Simulation summary

Within DFT (r2SCAN), vacant O site near the boundary between Al$_{2}$O$_{3}$ and GaN(0001) (1.1 Å from the N-face GaN (000-1) interface (interface 2) into the amorphous Al$_{2}$O$_{3}$) (remark: one site in one model; one charge is only metastable; the defect moves or rebonds away from this site; the same calculation in HSE06 missed its lab check) is found to have a transition level above valence band of GaN (-1/-2) of 3.43 eV. Within hybrid DFT (HSE06), a Ga dangling bond (backed by three N) after S addition, near the interface of SiO$_{2}$ on the polar faces of GaN (0.7 Å deep in GaN, interface 1, Ga-face (0001) GaN/SiO$_{2}$) (remark: one site in one model; a metastable level; a lower structure may be missing; the passivant doesn't stay bonded at the defect; the defect moves or rebonds away from this site; its rebonding leaves an atom further out short of a bond; its depth differs with its charge; this method missed its lab check) is found to have a transition level above valence band of GaN (+5/+4) of 2.13 eV. Within TASK, the S_N substitutional at a three-Ga-backed N dangling-bond site near a Si$_{3}$N$_{4}$/polar-face GaN interface (1.0 Å deep in GaN, interface 2, N-face (000-1) GaN/Si$_{3}$N$_{4}$) (remark: one site in one model; a metastable level in HSE06; the carrier is trapped on other atoms nearby; the same calculation in HSE06 missed its lab check) is found to have a transition level above valence band of GaN (+1/0) of 0.38 eV. an O vacancy near the interface of Al2SiO5 on GaN(0001) (5.0 Å into the amorphous Al2SiO5 from interface 1, the Ga face, (0001), of GaN against Al2SiO5, at a site bonded to 2 Al + 1 Si) was studied in DFT (r2SCAN) (remark: one site in one model; one charge is only metastable; not converged with the cell's size; a lower structure may be missing; the same calculation in HSE06 missed its lab check), where its transition level above valence band of GaN (+2/+1) equals 2.69 eV.